r2SCAN run on MgTa4N3 [R-3m] finished: energy of formation = -1.04 eV per atom
r2SCAN run on tetragonal NaSr2CuTi2Ta2O12 [P42/n, No. 86] finished: energy of formation = -2.98 eV per atom
r2SCAN run on 2H-BaNiO3 [P63/mmc] finished: energy of formation = -1.96 eV per atom
r2SCAN run on inverse spinel magnesium orthostannate [Imma, No. 74] finished: energy of formation = -2.50 eV per atom
r2SCAN run on Zn8TeSe2S5 [I-4] finished: energy of formation = -0.87 eV per atom
r2SCAN run on tetragonal Ni4RhBe4Si [P4/m, No. 83] finished: energy of formation = -0.53 eV per atom
r2SCAN run on tetragonal Be3Ga8GeSi2B2As16 [P-4, No. 81] finished: energy of formation = -0.30 eV per atom
r2SCAN run on orthorhombic Y2Cu3Ga [Fmmm, No. 69] finished: energy of formation = -0.37 eV per atom